First-principles data

With DFT (PBE), we obtain for W3MoGeSi7 in I4mm a cell parameter a of 4.589 Å and a c of 15.84 Å.

With DFT (PBEsol), we obtain for AlScO3 in R3c an elastic constant C13 of 99.29 GPa, an elastic constant C33 of 254.4 GPa, an elastic constant C44 of 103.8 GPa and a Poisson's ratio (Voigt–Reuss–Hill average) of 0.270.